crystal, space group, functional, remark, result
orthorhombic Cu2CaS2, Pnma, r2SCAN shifted to the HSE06 gap, -, refractive index at long wavelengths 2.72; electronic permittivity 7.41; refractive index at 589 nm 3.08; birefringence at long wavelengths 0.104; birefringence at 589 nm 0.068; onset of direct absorption at 1 per μm 2.03 eV
hexagonal Be3SrO4, P-62c, HSE06, -, computed least direct gap 5.73 eV; computed band gap with spin-orbit coupling 5.72 eV
tetragonal Pd8Mg2As, P4/mmm, r2SCAN, -, elastic constant (C11) 192 GPa; elastic constant (C12) 127 GPa; elastic constant (C13) 123 GPa; elastic constant (C33) 189 GPa; elastic constant (C44) 62.1 GPa; elastic constant (C66) 73.0 GPa
monoclinic chromium(III) tantalate, C2/m, r2SCAN+U, -, net moment 0.0 μB per atom
Sc6VBi2, P-62m, r2SCAN, -, site moments (V) -2.12 μB
monoclinic CaB12Cl12, C2/c, r2SCAN+rVV10, -, mean Bader charge (Ca) 1.66 e; mean Bader charge (B) 0.57 e; mean Bader charge (Cl) -0.71 e
trigonal TlNbAs2O8, P-3m1, r2SCAN, -, electron density of states mass 2.1 m_e; effective density of conduction states at 300 K 7.6e+19 per cm³; distance to the next conduction band 0.28 eV; hole mass 6.2 m_e; hole density of states mass 9.8 m_e; effective density of valence states at 300 K 7.7e+20 per cm³
orthorhombic VTiO4, C2221, r2SCAN+U, -, Curie temperature 49 K; mean field temperature 81 K; Curie Weiss temperature 81 K; magnon bandwidth 81 meV; spin wave stiffness 76 meV Å²; exchange stiffness 0.45 pJ/m
tetragonal ThBa2F8, I4/mmm, r2SCAN shifted to the HSE06 gap, -, onset of direct absorption at 1 per μm 9.21 eV; computed onset above band gap 0.38 eV; onset of direct absorption at 10 per μm 9.36 eV; direct absorption at 589 nm 0.00 per μm; efficiency of an ideal solar cell 0.5 μm thick by direct absorption 0.0 %
cubic Ca8N4Se, F-43m, r2SCAN, -, mean Bader charge (Ca) 1.36 e; mean Bader charge (N) -2.09 e; mean Bader charge (Se) -1.59 e
C20H14CdN16S2, P-1, r2SCAN+rVV10, -, bulk over shear modulus 2.06; longitudinal sound speed 4.02 km/s; transverse sound speed 2.18 km/s; mean sound speed 2.43 km/s; Debye temperature 328 K; minimum lattice thermal conductivity 0.96 W/(m K)
orthorhombic AlNi2MgLa8, Imm2, r2SCAN, -, mean Bader charge (La) 0.63 e; mean Bader charge (Mg) -0.03 e; mean Bader charge (Ni) -1.64 e; mean Bader charge (Al) -1.71 e
rhombohedral Zn5Ag2, R-3m, r2SCAN, -, volume 15 Å³ per atom
orthorhombic Ga3Na2Sb3, Pnma, r2SCAN+rVV10, -, distance to the next valence band 0.11 eV
monoclinic Al8Ir2Si, C2/m, r2SCAN, -, absorption of a small sphere in water (400 to 700 nm) 7.6 μm²/μm³; absorption of a small sphere in water (700 to 1350 nm) 4.4 μm²/μm³
BaSr2WN4, Pmn21, HSE06, -, computed least direct gap 3.15 eV; computed band gap with spin-orbit coupling 3.10 eV; computed least direct gap with spin-orbit coupling 3.13 eV
rhombohedral Tb3CeNa4S8, R-3m, HSE06, 4f levels left out, computed band gap 2.8 eV
monoclinic BiCsBrF3, C2/m, r2SCAN, -, energy of formation -2.4 eV per atom
orthorhombic AlGa3Zr4, Pmm2, r2SCAN, -, energy of formation -0.7 eV per atom
Fe2TiGa, P4/mmm, r2SCAN, -, "electrons per atom (filled shells, Ga 4p) 2.8; band centre from the Fermi level (filled shells, Ga 4p) -3.36 eV"
tetragonal Sc3Fe2B2N3, I4/mmm, r2SCAN, -, unscreened plasma energy of free electrons 3.06 eV; least unscreened plasma energy over polarisations 2.27 eV; lowest plasmon 12.16 eV; sunlight absorbed by an opaque piece 57 %; daylight through a 10 nm film 30 %; width of hyperbolic range 0.00 eV
orthorhombic Sn2InMg, Cmcm, r2SCAN, -, permittivity at 633 nm (ε1) -24; permittivity at 633 nm (ε2) 32
orthorhombic AlAuCaSr, Amm2, r2SCAN, -, interband ε2 (0.5 eV) 44; interband ε2 (0.75 eV) 34; interband ε2 (1 eV) 25; interband ε2 (1.25 eV) 17; interband ε2 (1.5 eV) 12; interband ε2 (2 eV) 8.2
orthorhombic CoAgCa2N2, Pmmm, r2SCAN, -, mean Bader charge (Ag) 0.12 e; mean Bader charge (Ca) 1.44 e; mean Bader charge (Co) 0.18 e; mean Bader charge (N) -1.59 e